Compound	Symmetry	Case	Theory	Remark	Surface energy [J/m2]
Ag8In3	C2/m	(100) surface, 13.5 Å film	DFT (LDA)	doubtful: it includes the strain energy of another functional's geometry	1.35
In5P2Sb3	No. 71	(010) surface, 11.5 Å thin film	BEEF-vdW	doubtful: it includes the strain energy of another functional's geometry	0.21